crystal & space group & case & method & remark & result \\
\hline
Cu2ZnY2Se5 (copper zinc yttrium selenide) & Cm & in the Cu2ZnIn2Se5 lattice & GGA-PBEsol & without LO-TO splitting & top optical phonon 257 cm-1 \\
V4SiTe8 & F-43m & - & GGA-PBEsol & - & net moment 0.31 μB/atom \\
intermetallic HfTiMnPd & P4mm & - & GGA-PBEsol & - & volume 15.1 Å³/atom \\
AgHg2GaTe4 (silver mercury gallium telluride) & I-42m & - & DFT-LDA & - & bulk modulus 50 GPa \\
Ba2Ag2S2Se & C2/m & - & N12 & - & lowest optical phonon at the zone centre (negative if imaginary) 36.61 cm⁻¹ \\
intermetallic CrCu3 & Pm-3m & - & r²SCAN & not the ground state & lowest optical phonon at the zone centre (negative if imaginary) 162.7 cm⁻¹ \\
MgHgSe2 (magnesium mercury selenide) & P4/mmm & - & HSE & - & computed band gap 0.00 eV \\
SiGeO4 & P1 & - & r²SCAN & - & lowest optical phonon at the zone centre (negative if imaginary) 64.99 cm⁻¹; mean electronic relative permittivity 2.640; long-wavelength refractive index (mean over directions) 1.625 \\
LiGeAs & R3m & - & DFT-LDA & - & density of states within about 0.4 eV of the Fermi level 0.121 states/eV per atom \\
MoWV8 & P-1 & - & HSE & - & density of states within about 0.4 eV of the Fermi level 0.974 states/eV per atom; energy of mixing from MoV4 and WV4 in the I4/m structure 0.438 meV/atom \\
LiTaOsSi (lithium tantalum osmium silicide) & F-43m & - & HSE & - & computed band gap 1.09 eV \\
Sn2C3Si3 & Cmm2 & - & GGA-PBEsol & without LO-TO splitting & top optical phonon 1212 cm-1 \\
Ta2Au & I4/mcm & on the lattice of Zr2Au & mTASK & - & density of states within about 0.2 eV of the Fermi level 0.866 states/eV per atom \\
NaLi2V3O6 (sodium lithium vanadium oxide) & Cm & - & r²SCAN & - & hole mass (harmonic mean over directions) 1.013 m_e \\
intermetallic LaCu2Ga3 & P6/mmm & (10-10) biaxial strain, ε = +0.8% & HISS & - & computed band gap 0.00 eV \\
ScPt2Si2 & I4/mmm & on the lattice of ScNi2Si2 & HSE & without LO-TO splitting & top optical phonon 756 cm-1 \\